{"compound": "the reaction Al(Me-amd)Cl* → Al(Me-amd)* + Cl* on Al-terminated NiAl(100)", "system": "Me-amd: N,N'-dimethylacetamidinate", "method": "RPBE//rev-vdW-DF2", "remark": "this method puts whole depositions too far uphill", "reaction energy (each species adsorbed separately) [eV]": 0.24}
{"compound": "amorphous In-Zn oxide (In:Zn = 5:1)", "system": "In atom (bonded to 6 O; 3.85 Å from the defect) at an O vacancy holding two H (charge 0; as two H on metals; the missing O was bonded to 3 In; nearest metals In at 2.0 Å, In at 2.3 Å, In at 2.5 Å, Zn at 2.9 Å and In at 3.4 Å)", "method": "r2SCAN", "remark": "not checked against measurements; a learned potential made the glass; with the core hole its sign may differ", "initial-state In 1s binding-energy shift (relative to its element's mean in the defect-free film) [eV]": -0.20, "initial-state In 1s binding-energy shift (relative to the same atom without the defect) [eV]": 0.18}
{"compound": "α-cristobalite SiO2(101) surface with 4.9 single silanol groups/nm²", "system": "reaction O-Ti(C5H5)(NMe2)2* + H2O → O-Ti(C5H5)(NMe2)(OH)* + HNMe2 (co-reactant's ligand exchange; following O-H* + TiCp(NMe2)3 → O-Ti(C5H5)(NMe2)2* + HNMe2; the grafted Ti is bonded to one O of the surface), simulation box cross-sectional area: 1.63 nm2", "method": "r2SCAN+rVV10", "computed gap of the thin slab with its surface states (before the step) [eV]": 3.26, "computed gap of the thin slab with its surface states (at the transition state) [eV]": 2.27}
{"compound": "short-circuited TiN(111)/Al0.67Sc0.33N(0001)/TiN(111) capacitor with a wurtzite film and Ti-terminated electrodes", "system": "film 8 cation planes thick, ordered alloy, zigzag chains of the rarer cation, NaCl-structure TiN coherently strained to the film, abrupt single-domain model, Nb-substituted first metal plane of the top electrode, P toward the top interface", "method": "HSE06 band edges on the r2SCAN+rVV10 line-up", "remark": "this method missed its lab check; the electrode is strained by up to 5.6%", "electron barrier (interface that the polarization points away from) [eV]": 1.03, "electron barrier (interface that the polarization points toward) [eV]": 1.97, "hole barrier (interface that the polarization points away from) [eV]": 3.26, "hole barrier (interface that the polarization points toward) [eV]": 2.31}
{"compound": "bare (001)-oriented monoclinic HfO2 surface", "system": "ordered monolayer of the phosphonic acid C6H2F5O3P (R-PO(OH)2 → RPO3H* + H*, R = pentafluorophenyl, H* on a surface anion), molecules packed at 1.9 per nm², 1 to a cell", "method": "r2SCAN+rVV10 on rev-vdW-DF2 geometries", "remark": "not checked against measurements; the surface may rebuild to a lower form; protons moved, so the layer isn't quite the equation's product; includes a rearrangement of the surface; the reference surface relaxed to a lower form", "reaction energy per molecule (from the uncoated surface and the gas, negative if favourable) [eV]": -5.06}
{"compound": "Ga dangling bond with two As and one O back-bond near the Al2O3/cation-terminated In0.5Ga0.5As(001) interface", "system": "0.5 Å into the In0.5Ga0.5As from interface 1, the upper cation-terminated (001) face of In0.5Ga0.5As against Al2O3, total charge 0, reaction: Ga-H + H2O → Ga-OH + H2", "method": "HSE06", "remark": "one path at one site in one model; not checked against measurements", "energy of the initial state relative to the neutral passivated site alone and H2O in the gas [eV]": -0.14, "energy of the transition state relative to the neutral passivated site alone and H2O in the gas [eV]": 1.04}
{"compound": "tetragonal rutile tin(IV) oxide", "system": "Rh_Sn, charge 0, spin 1/2, about D2h symmetry, nucleus: Sn with 6 O at 2.06 to 2.07 Å, 4.76 Å from the atom with the most spin, mean of 4 alike", "method": "r2SCAN on HSE06 geometries", "net spin on the atom (in its Voronoi cell) [electrons]": 0.000}
{"compound": "tantalum(III) nitride (TaN)", "space_group": "P-6m2", "system": "vacancy-mediated migration of Y, occupying the Ta lattice site, associated with a missing Ta atom", "method": "PBEsol on r2SCAN geometries", "remark": "not checked against measurements", "solute-vacancy binding energy (positive if they attract) [eV]": 0.86}